crystal	symmetry	method	mean interband ε2 from 800 to 2500 nm
CaCoRhB₂	#119	r2SCAN	28
ScTi₄Fe₅	#123	r2SCAN	13
Sc₄NbZn₅	#123	r2SCAN	19
YMgZn	#62	r2SCAN	28
Nb₆CP₂	#14	r2SCAN	51
ErAu₃Al₇	#167	r2SCAN	24
ScCuAs₂	#139	r2SCAN	19
ScMo₂B₂	#127	r2SCAN	22
Fe₃Pd₂	#123	r2SCAN	31
Hf2AuGa2	P4/mbm	r2SCAN	25
Nb₂Ru₅CuB₂	#127	r2SCAN	34
MnFe2NiN	P4/mmm	r2SCAN	27
TiTaCuAu	#99	r2SCAN	27
La₄BBrCl₄	#12	r2SCAN+rVV10	4.3
Sc₄AuInC₂	#187	r2SCAN	21
ScAl₃	#166	r2SCAN	40
ZrNi₂Ga₃	#191	r2SCAN	18
Au₈In₂Sb	#12	r2SCAN	59
Y₂Ru₃	#64	r2SCAN	45
Nb4CuSi	P4/mcc	r2SCAN	47
V8Al4C3N	P-3m1	r2SCAN	25
Rh2HfSi	Cmcm	r2SCAN	24
Sc₂TiRu₃	#123	r2SCAN	11
LaHfRh2	P4/mmm	r2SCAN	35